Simulation summary

transition-state theory with Eckart tunneling on PW6B95-D3(BJ)//ωB97X-D3(BJ) run on gas-phase reaction B(CH₃)(OH)₂ + H₂O → B(OH)₃ + CH₄ (remark: the same calculation in ωB97M-V missed its lab check on rates) finished: common logarithm of the high-pressure limiting rate coefficient in cm³ molecule⁻¹ s⁻¹ at 100 °C = -34.2, common logarithm of the high-pressure limiting rate coefficient in cm³ molecule⁻¹ s⁻¹ at 200 °C = -29.9, common logarithm of the high-pressure limiting rate coefficient in cm³ molecule⁻¹ s⁻¹ at 300 °C = -27.0, common logarithm of the high-pressure limiting rate coefficient in cm³ molecule⁻¹ s⁻¹ at 400 °C = -24.9
transition-state theory with Eckart tunneling on PW6B95-D3(BJ)//ωB97X-D3(BJ) run on vapor-phase ligand metathesis of ScCl₃ with SiF₄ giving ScCl₂F and SiClF₃ (remark: not checked against measurements; part of the path wasn't followed, so the barrier may be higher) finished: common logarithm of the high-pressure limiting rate coefficient in cm³ molecule⁻¹ s⁻¹ at 100 °C = -15.1, common logarithm of the high-pressure limiting rate coefficient in cm³ molecule⁻¹ s⁻¹ at 200 °C = -14.9, common logarithm of the high-pressure limiting rate coefficient in cm³ molecule⁻¹ s⁻¹ at 300 °C = -14.8, common logarithm of the high-pressure limiting rate coefficient in cm³ molecule⁻¹ s⁻¹ at 400 °C = -14.6
transition-state theory with Eckart tunneling on r2SCAN-D4//ωB97X-D3(BJ) run on gas-phase reaction SiHI₂CH₃ + HI → SiHI₃ + CH₄ (remark: the same calculation in ωB97M-V missed its lab check on rates) finished: common logarithm of the high-pressure limiting rate coefficient in cm³ molecule⁻¹ s⁻¹ at 100 °C = -38.1, common logarithm of the high-pressure limiting rate coefficient in cm³ molecule⁻¹ s⁻¹ at 200 °C = -32.9, common logarithm of the high-pressure limiting rate coefficient in cm³ molecule⁻¹ s⁻¹ at 300 °C = -29.6, common logarithm of the high-pressure limiting rate coefficient in cm³ molecule⁻¹ s⁻¹ at 400 °C = -27.2
transition-state theory with Eckart tunneling on PBE0-D3(BJ)//ωB97X-D3(BJ) run on the gas-phase oxidative addition Rh(EtCp) + CH4 → RhH(EtCp)(CH3) (remark: the same calculation in ωB97M-V missed its lab check on rates; needs a change of spin, so may be far slower; may be far slower at low pressure; a path in another spin may be far faster) finished: singlet-channel log₁₀[k∞(100 °C)/(cm³ molecule⁻¹ s⁻¹)] = -13.8, singlet-channel log₁₀[k∞(200 °C)/(cm³ molecule⁻¹ s⁻¹)] = -13.7, singlet-channel log₁₀[k∞(300 °C)/(cm³ molecule⁻¹ s⁻¹)] = -13.7, singlet-channel log₁₀[k∞(400 °C)/(cm³ molecule⁻¹ s⁻¹)] = -13.6